crystal & space group & system & functional & vacuum work function [eV] \\
\hline
Zr$_{10}$Al$_{6}$O(0001) slab & #162 & Zr$_{3}$Al$_{3}$-terminated, with Zr$_{2}$O beneath & DFT-r2SCAN & 4.15 \\
A15 Mo$_{3}$Ge(100) slab & #223 & terminated by a half-occupied layer of Mo, with Mo$_{2}$Ge beneath & DFT-r2SCAN & 4.34 \\
Zr$_{6}$PtSb$_{2}$(10$\bar{1}$0) slab & #189 & Zr-terminated, with Sb beneath & DFT-r2SCAN & 3.94 \\
Sc$_{2}$FeRh$_{5}$B$_{2}$(210) slab & #127 & Sc-terminated, with Sc and FeRh$_{3}$ beneath & DFT-r2SCAN & 4.05 \\
Li$_{2}$LaTa$_{2}$O$_{7}$(103) slab & #139 & O-terminated, with Li, O and TaO beneath & DFT-r2SCAN & 2.63 \\
Sc4Ni3Zn & P4/mmm & (100) surface, ending in Sc2NiZn over Sc2Ni2 & DFT-r2SCAN & 3.66 \\
AuBe5-type HfNi$_{5}$(110) slab & - & terminated by a half-occupied layer of Ni, with HfNi$_{3}$ beneath & DFT-r2SCAN & 4.25 \\
TmNiSi2 & Cmcm & (010) surface, ending in Si over Tm & DFT-r2SCAN & 4.97 \\
FeCoB(010) slab & #69 & Fe-terminated, with 2 B beneath & DFT-r2SCAN & 3.84 \\
La$_{2}$MnPt$_{3}$Si$_{4}$(100) slab & #115 & LaPt$_{2}$Si$_{2}$-terminated, with LaMnPtSi$_{2}$ beneath & DFT-r2SCAN & 4.04 \\
ZrNiGa$_{2}$(100) slab & #107 & ZrNi-terminated, with 2 Zr beneath & DFT-r2SCAN & 3.96 \\
Ba$_{3}$BiO(100) slab & #221 & terminated by a half-occupied layer of Ba$_{2}$O, with BaBi beneath & r²SCAN+rVV10 & 2.47 \\
Cr$_{5}$Si$_{3}$B(10$\bar{1}$0) slab & #193 & Si-terminated, with Cr beneath & DFT-r2SCAN & 4.70 \\
DyNiBi(100) slab & #216 & DyBi-terminated, with Ni beneath & DFT-r2SCAN & 3.07 \\
InTi4N3 & P63/mmc & (0001) surface, ending in Ti over N & DFT-r2SCAN & 4.80 \\
ZrMnP & Pnma & (210) surface, ending in P over Zr & DFT-r2SCAN & 3.96 \\